amorphous In-Ga-Zn-O (In:Ga:Zn = 2:3:1), O atom (bonded to 3 Ga at 1.90 to 1.94 Å), undefected host, quenched structure no. 8 by LAK on r2SCAN geometries (remark: such values missed their lab check; a learned potential made the glass) -> ¹⁷O C_Q 4.54 MHz
amorphous In-Ga-O with In:Ga = 1:5, O atom (of a hydroxyl; neighbours Ga at 1.95 Å (which has 5 O), In at 2.20 Å (6 O); H at 0.969 Å; 0.97 Å from the defect) at interstitial H (charge -1; as a hydroxyl; nearest metals Ga at 2.5 Å, In at 2.7 Å, Ga at 2.7 Å, Ga at 2.9 Å and Ga at 2.9 Å) by HSE06 on r2SCAN geometries (remark: such values missed their lab check; a learned potential made the glass; metals trap two of the electrons, and in HSE06 such forms are almost never as stable as charge +1; the sign means little, as η is near 1) -> ¹⁷O C_Q 7.12 MHz, asymmetry parameter of the nuclear quadrupole interaction 0.84
amorphous Ga-Zn oxide (Ga:Zn = 1:5), O atom (bonded to 1 Ga and 2 Zn at 1.82 to 1.94 Å), defect-free, quenched sample 7 by LAK on r2SCAN geometries (remark: such values missed their lab check; a learned potential made the glass) -> ¹⁷O C_Q 4.08 MHz
amorphous In-Ga-O with In:Ga = 1:2, O atom (bonded to 1 In and 2 Ga at 1.81 to 2.21 Å), undefected host, quenched structure no. 3 by LAK on r2SCAN geometries (remark: such values missed their lab check; a learned potential made the glass) -> ¹⁷O C_Q -4.44 MHz
amorphous In-Zn-O with In:Zn = 5:1, O atom (bonded to 3 In and 1 Zn; 2.49 Å from the defect) at an O vacancy holding two H (charge +2; as one H on metal and a hydroxyl; the missing O was bonded to 3 In; nearest metals In at 2.0 Å, In at 2.1 Å, In at 2.3 Å, Zn at 3.4 Å and In at 3.6 Å) by LAK on r2SCAN geometries (remark: such values missed their lab check; a learned potential made the glass) -> ¹⁷O C_Q -2.63 MHz
amorphous In-Ga-Zn-O (In:Ga:Zn = 1:4:1), O atom (bonded to 1 In and 2 Ga; 3.48 Å from the defect) at an O vacancy (charge 0; the missing O was bonded to 1 In, 1 Ga and 2 Zn; nearest metals Zn at 1.7 Å, In at 1.7 Å, Zn at 1.8 Å, Ga at 2.4 Å and Ga at 3.6 Å) by HSE06 on r2SCAN geometries (remark: such values missed their lab check; a learned potential made the glass) -> ¹⁷O C_Q 5.57 MHz
amorphous In-Ga oxide (In:Ga = 2:1), O atom (bonded to 4 In; to 3 In without the defect; 2.41 Å from the defect) at an O vacancy holding one H (charge -1; as H on metal; the missing O was bonded to 2 In and 1 Ga; nearest metals In at 1.6 Å, Ga at 1.8 Å, In at 2.2 Å, In at 3.5 Å and In at 3.5 Å) by HSE06 on r2SCAN geometries (remark: such values missed their lab check; a learned potential made the glass; it may ionize in a larger cell; metals trap two of the electrons, and in HSE06 such forms are almost never as stable as charge +1) -> ¹⁷O C_Q -2.06 MHz
amorphous In-Ga-O with In:Ga = 3:1, O atom (bonded to 3 In at 2.05 to 2.12 Å), undefected host, quenched structure no. 8 by r2SCAN with semicore states (remark: such values missed their lab check; a learned potential made the glass) -> ¹⁷O C_Q 5.40 MHz
amorphous Ga-Zn-O with Ga:Zn = 2:1, O atom (bonded to 2 Ga and 1 Zn at 1.83 to 2.01 Å) (the lower in coupling of 2 such), undefected host, quenched structure no. 8 by LAK on r2SCAN geometries (remark: such values missed their lab check; a learned potential made the glass) -> ¹⁷O C_Q 4.62 MHz
amorphous In-Zn oxide (In:Zn = 1:5), O atom (bonded to 1 In and 3 Zn at 2.00 to 2.26 Å), defect-free, quenched sample 6 by r2SCAN with semicore states (remark: such values missed their lab check; a learned potential made the glass) -> ¹⁷O C_Q 4.09 MHz
amorphous In-Ga-Zn oxide (In:Ga:Zn = 10:1:1), O atom (bonded to 3 In; 3.66 Å from the defect) at interstitial H (charge -1; as H on metal; nearest metals In at 1.8 Å, Ga at 2.3 Å, In at 2.9 Å, In at 2.9 Å and In at 3.7 Å) by DFT-r2SCAN (remark: such values missed their lab check; a learned potential made the glass; usually not the lowest form at this charge) -> ¹⁷O C_Q 4.89 MHz, asymmetry parameter of the nuclear quadrupole interaction 0.36
amorphous Ga-Zn-O with Ga:Zn = 1:1, O atom (bonded to 3 Ga; to 3 Ga and 1 Zn without the defect; 2.78 Å from the defect) at an O vacancy holding one H (charge -1; as H on metal; the missing O was bonded to 1 Ga and 3 Zn; nearest metals Zn at 1.7 Å, Zn at 1.9 Å, Ga at 2.2 Å, Zn at 2.6 Å and Ga at 3.2 Å) by DFT-r2SCAN (remark: such values missed their lab check; a learned potential made the glass; metals trap two of the electrons) -> ¹⁷O C_Q 4.18 MHz, asymmetry parameter of the nuclear quadrupole interaction 0.52
amorphous Ga-Zn-O with Ga:Zn = 1:2, O atom (bonded to 2 Ga and 1 Zn; 3.51 Å from the defect) at an O vacancy (charge 0; the missing O was bonded to 1 Ga and 3 Zn; nearest metals Zn at 1.5 Å, Ga at 1.7 Å, Zn at 2.2 Å, Zn at 2.2 Å and Zn at 3.3 Å) by DFT-r2SCAN (remark: such values missed their lab check; a learned potential made the glass) -> ¹⁷O C_Q 5.54 MHz, asymmetry parameter of the nuclear quadrupole interaction 0.14
amorphous In-Ga-Zn-O (In:Ga:Zn = 1:1:2), O atom (bonded to 1 In, 1 Ga and 2 Zn; 2.92 Å from the defect) at an O vacancy holding one H (charge -1; as H on metal; the missing O was bonded to 1 In, 1 Ga and 1 Zn; nearest metals Ga at 1.7 Å, In at 2.2 Å, Zn at 2.4 Å, Zn at 3.1 Å and Zn at 3.2 Å) by HSE06 on r2SCAN geometries (remark: such values missed their lab check; a learned potential made the glass; it may ionize in a larger cell; metals trap two of the electrons, and in HSE06 such forms are almost never as stable as charge +1; the sign means little, as η is near 1) -> ¹⁷O C_Q -3.55 MHz
amorphous In-Zn-O with In:Zn = 1:2, O atom (bonded to 2 In and 2 Zn; 3.81 Å from the defect) at interstitial H (charge +1; as a hydroxyl; nearest metals Zn at 2.4 Å, Zn at 2.5 Å, Zn at 2.5 Å, In at 2.6 Å and Zn at 2.6 Å) by HSE06 on r2SCAN geometries (remark: such values missed their lab check; a learned potential made the glass) -> ¹⁷O C_Q 1.85 MHz
amorphous In-Ga-Zn-O (In:Ga:Zn = 3:2:1), O atom (bonded to 2 In and 2 Ga; 3.27 Å from the defect) at an O vacancy holding one H (charge +1; as H on metal; the missing O was bonded to 1 In, 1 Ga and 1 Zn; nearest metals Ga at 1.7 Å, In at 2.0 Å, Zn at 3.2 Å, Ga at 3.2 Å and In at 3.7 Å) by DFT-r2SCAN (remark: such values missed their lab check; a learned potential made the glass; includes a lasting rearrangement of the glass; the sign means little, as η is near 1) -> ¹⁷O C_Q -3.55 MHz, asymmetry parameter of the nuclear quadrupole interaction 0.98
amorphous In-Ga-Zn oxide (In:Ga:Zn = 5:1:3), O atom (bonded to 3 In and 1 Zn; 3.06 Å from the defect) at an O vacancy (charge +2; the missing O was bonded to 2 In and 1 Ga; nearest metals In at 1.4 Å, In at 2.5 Å, Zn at 2.9 Å, Ga at 3.0 Å and Zn at 3.3 Å) by LAK on r2SCAN geometries (remark: such values missed their lab check; a learned potential made the glass; includes a lasting rearrangement of the glass) -> ¹⁷O C_Q 1.55 MHz
reduced-density amorphous InGaZnO₄ (ρ = 5.24 g cm⁻³), O atom (bonded to 1 In, 1 Ga and 2 Zn; 3.43 Å from the defect) at interstitial H (charge +1; as a hydroxyl; nearest metals Ga at 2.4 Å, In at 2.6 Å, Zn at 2.7 Å, Ga at 2.9 Å and Zn at 3.4 Å) by LAK on r2SCAN geometries (remark: such values missed their lab check; a learned potential made the glass) -> ¹⁷O C_Q -3.27 MHz
amorphous In-Ga oxide (In:Ga = 1:1), O atom (bonded to 2 Ga; to 1 In and 2 Ga without the defect; 1.87 Å from the defect) at an O vacancy with one H 4.3 Å away (charge -1; as H on metal; the missing O was bonded to 1 In and 2 Ga; the metals nearest to the vacant site are Ga at 1.6 Å, Ga at 1.7 Å, In at 1.8 Å, Ga at 2.7 Å and Ga at 4.2 Å) by HSE06 on r2SCAN geometries (remark: such values missed their lab check; a learned potential made the glass; metals trap two of the electrons, and in HSE06 such forms are almost never as stable as charge +1) -> ¹⁷O C_Q -5.06 MHz
amorphous In-Zn-O with In:Zn = 1:3, O atom (bonded to 1 In and 3 Zn; 3.67 Å from the defect) at interstitial H (charge +1; as a hydroxyl; nearest metals Zn at 2.4 Å, Zn at 2.4 Å, Zn at 2.5 Å, Zn at 2.5 Å and In at 3.0 Å) by DFT-r2SCAN (remark: such values missed their lab check; a learned potential made the glass; includes a lasting rearrangement of the glass) -> ¹⁷O C_Q -1.36 MHz, asymmetry parameter of the nuclear quadrupole interaction 0.58